Ga1 Sb1, N substitutional on Sb
functional: r2SCAN+rVV10
remark: this charge state isn't settled
Bader charge of the N atom (defect charge 0): -1.44 e

interstitial N in a stack of monoclinic HfO2(001) between Ti3AlC(001) electrodes, in the electrode's outer plane at interface 1, 7.5×10¹³ per cm²
functional: hybrid DFT (HSE06)
remark: one site in one model; run without spin
Bader charge of the N atom: -2.22 e

sapphire (Al2O3), N substitutional on O
functional: DFT (r2SCAN)
remark: this charge state isn't settled
Bader charge of the N atom (defect charge +5): 0.54 e
Bader charge of the N atom (defect charge +4): 0.14 e
Bader charge of the N atom (defect charge +1): -1.18 e
Bader charge of the N atom (defect charge 0): -1.77 e
Bader charge of the N atom (defect charge -1): -2.44 e

cubic Y2O3 (Ia-3), interstitial N
functional: DFT (r2SCAN)
remark: the guest may have taken a host atom's site
Bader charge of the N atom (defect charge -3): -1.87 e

tetragonal BaTiO3 (P4mm), N substitutional on O, substitutional on Wyckoff letter c (multiplicity 2), titanium coordination number 2, mean neighbour distance 1.99 Å
functional: DFT (r2SCAN)
remark: the perfect host is probably unstable at 0 K
Bader charge of the N atom (defect charge +5): 0.37 e
Bader charge of the N atom (defect charge +4): 0.04 e
Bader charge of the N atom (defect charge +2): -0.55 e
Bader charge of the N atom (defect charge 0): -1.22 e
Bader charge of the N atom (defect charge -1): -1.50 e

an adatom of N on free-standing monolayer 2H-WS2
functional: hybrid DFT (HSE06)
remark: the same atoms are lower as another defect; such sites, shapes and spins missed their lab check
Bader charge of the N atom (charge 0): -1.03 e
net spin moment (charge -1): 0.0 μB
distance from the N atom to its nearest neighbour, S (charge -1): 1.48 Å
height of the N atom above the sheet's outer atomic plane (charge -1): 1.49 Å
Bader charge of the N atom (charge -1): -1.39 e

Te1 Zn1, interstitial N
functional: r2SCAN+rVV10
Bader charge of the N atom (defect charge 0): -1.18 e
Bader charge of the N atom (defect charge -1): -1.34 e
Bader charge of the N atom (defect charge -3): -1.50 e

ordered Hf0.5Zr0.5O2 (P2_1), N substitutional on O, ordered alloy, 2a site coordinated by 2 Zr, 1 Hf and 1 O at an average distance of 2.21 Å
functional: DFT (r2SCAN)
Bader charge of the N atom (defect charge +5): 0.37 e
Bader charge of the N atom (defect charge +4): 0.05 e
Bader charge of the N atom (defect charge +3): -0.26 e
Bader charge of the N atom (defect charge +2): -0.51 e
Bader charge of the N atom (defect charge +1): -1.00 e
Bader charge of the N atom (defect charge 0): -1.27 e

As1 Ge1 Se1 (Pnna), N substitutional on Se
functional: r2SCAN+rVV10
Bader charge of the N atom (defect charge +1): -1.22 e
Bader charge of the N atom (defect charge 0): -1.14 e
Bader charge of the N atom (defect charge -1): -1.39 e

zinc-blende Ge0.5Si0.5, interstitial N
functional: DFT (r2SCAN)
Bader charge of the N atom (defect charge +1): -2.16 e
Bader charge of the N atom (defect charge 0): -2.17 e
Bader charge of the N atom (defect charge -1): -2.14 e

2H-WSe2 (P6_3/mmc), N substitutional on Se
functional: r2SCAN+rVV10
Bader charge of the N atom (defect charge 0): -1.28 e
Bader charge of the N atom (defect charge -1): -1.32 e

LiNbO3-type LiTaO3, N substitutional on O
functional: DFT (r2SCAN)
Bader charge of the N atom (defect charge +5): 0.52 e
Bader charge of the N atom (defect charge +4): 0.12 e
Bader charge of the N atom (defect charge +2): -0.57 e
Bader charge of the N atom (defect charge -1): -1.60 e

t-ZrO2, N substitutional on O
functional: DFT (r2SCAN)
remark: this charge state isn't settled
Bader charge of the N atom (defect charge +5): 0.37 e
Bader charge of the N atom (defect charge +4): 0.07 e
Bader charge of the N atom (defect charge +2): -0.47 e
Bader charge of the N atom (defect charge +1): -0.96 e
Bader charge of the N atom (defect charge -1): -1.70 e

Al1 As1, interstitial N
functional: DFT (r2SCAN)
Bader charge of the N atom (defect charge +1): -1.98 e
Bader charge of the N atom (defect charge 0): -2.01 e
Bader charge of the N atom (defect charge -1): -1.98 e
Bader charge of the N atom (defect charge -3): -2.45 e

As1 In1, interstitial N
functional: r2SCAN+rVV10
Bader charge of the N atom (defect charge +1): -1.24 e
Bader charge of the N atom (defect charge 0): -1.45 e

anatase TiO2 (I4_1/amd), interstitial N
functional: DFT (r2SCAN)
remark: this charge state isn't settled
Bader charge of the N atom (defect charge +5): 0.92 e
Bader charge of the N atom (defect charge +3): 0.58 e
Bader charge of the N atom (defect charge +2): 0.27 e
Bader charge of the N atom (defect charge -1): -0.70 e